Task: estimate the DFT-PBEsol result for pentlandite-type Co$_{9}$Se$_{8}$.
Answer: calculated E$_{gap}$ 0.00 eV

Task: estimate the DFT (r2SCAN) result for HgRb$_{2}$F$_{6}$ (space group #225) (+0.8% uniaxial strain along [001]).
Answer: atomic volume 17.7 Å3/atom

Q: What does DFT-PBEsol give for wurtzite-derived Mg$_{2}$PN$_{3}$?
A: The compression modulus is 157 GPa.

Q: What does DFT-PBEsol give for NbTaPb$_{4}$Li$_{6}$N$_{8}$ (space group #5)?
A: The electron effective mass m* is 0.63 m₀.

Task: estimate the DFT-PBEsol result for MnPt$_{6}$Co$_{4}$Fe (space group #25).
Answer: calculated E$_{gap}$ 0.00 eV

Task: estimate the hybrid DFT (HSE06) result for La2Zr2O7 (space group C2/m).
Answer: calculated min. direct gap 5.665 eV

Task: estimate the DFT-PBEsol result for MnCo$_{3}$Fe$_{4}$B$_{4}$ (space group #38).
Answer: magnetization M 0.90 Bohr magnetons per atom

Task: estimate the DFT (LDA) result for Pd3Ag2Pb (space group Cmmm).
Answer: electronic DOS in a window of about ±0.2 eV centered on the Fermi energy 0.280 states/eV per atom

Q: What does r2SCANh give for ZnAgCuBr$_{4}$ (space group #1) (P1 order with 67% unlike pairs)?
A: The calculated E$_{gap}$ is 2.30 eV.

Q: What does PBE0@PBE give for an atomically thin sheet of MoWO$_{6}$ (-1% biaxial strain in its plane) (remark: doubtful)?
A: The IP is 10.26 eV.

Task: estimate the DFT (r2SCAN) result for AgLaCaSe$_{3}$ (space group #11).
Answer: photon energy at which the absorption coefficient reaches 10 μm⁻¹ 2.812 eV, reflectivity R(λ = 589 nm) 25.01 %, index of refraction at 589 nm 2.998, Im(ñ) at 589 nm 0.079, index of refraction at 193 nm 2.004 and Im(ñ) at 193 nm 1.812

Task: estimate the rVV10 result for C$_{3}$H$_{5}$N$_{9}$ (space group #2) (remark: doubtful).
Answer: direction-averaged hole mass m$_{h}$ (harmonic mean) 5.446 m₀